First-principles data

- Mg$_2$Cd$_2$SeTe$_3$ [R3m], Se$_{\mathrm{i}}^{0}$, cell size N$_{atoms}$ = 32: r²SCAN theoretical widest DOS gap near the Fermi level E$_F$ 1.196 eV, theoretical electronic gap between occupied and empty levels 1.196 eV
- Rh7Pt2 [P-31m], (10-10) surface, 8.1 Å film: mBEEF density of electronic states g(E) within roughly 0.2 eV on either side of the Fermi level 1.645 states/eV per atom
- YCo$_2$P$_2$ [P4/nmm], (100) facet, film 5.8 angstroms in thickness: r²SCAN average nearest-neighbour interatomic distance 2.346 Å, height difference between the highest and lowest nuclei in the film 4.481 Å, separation of the closest pair of atoms 2.170 Å
- Hf$_3$Zr$_2$TaN$_6$ [P3m1], Ta$_{\mathrm{Hf}}^{0}$ (site 3 of 3), cell size N$_{atoms}$ = 48: optB88-vdW density of electronic states g(E) within roughly 0.4 eV on either side of the Fermi level 0.290 states/eV per atom
- ZnTe [Pmmn], (100) facet, film 8.6 angstroms in thickness: PBEsol+U ionization potential 5.52 eV [experiment: ZnTe (phase not stated): ionisation energy = 5.76 eV (photothreshold)]
- Y$_2$Cr$_2$CSi$_2$ [C2/m], (100) facet, film 12.8 angstroms in thickness: r²SCAN (remark: doubtful) surface energy γ 1.83 J/m²
- La4N2O [R-3m]: r²SCAN cell volume per atom 21.3 Å³/atom
- FeCu$_2$In$_4$ [Fmmm]: r²SCAN magnetization M 0.30 μ_B/atom